AM05 gives LiNi2Si (space group Fm-3m) a cell volume per atom of 10.3 A^3/atom.
r²SCAN gives titanium germanide (TiGe) (space group P63/mmc) a D(E) averaged from about 0.2 eV below to about 0.2 eV above E_F of 0.285 states/eV per atom, a mean carrier speed at the Fermi energy of 3.425 10⁵ m/s, an orientationally averaged unscreened plasma frequency of 2.362 eV, a Drude plasma frequency for light polarized in the basal plane of 2.202 eV, an unscreened plasma frequency along c of 2.654 eV and an orientationally averaged ρλ figure of merit of 38.65 10⁻¹⁶ Ω m².